In4GaSb2As3 [Cm] | PBEsol0 (remark: doubtful: it includes the strain energy of another functional's geometry) | energy relative to the composition-weighted average of In$_{4}$GaAs$_{5}$ and In$_{4}$GaSb$_{5}$ in their Imm2 forms 23.16 meV/atom
orthorhombic GaIn$_{4}$Sb$_{4}$As [Imm2] | GGA-PBEsol | energy relative to the composition-weighted average of In$_{4}$GaAs$_{5}$ and In$_{4}$GaSb$_{5}$ in their Imm2 forms 18.49 meV/atom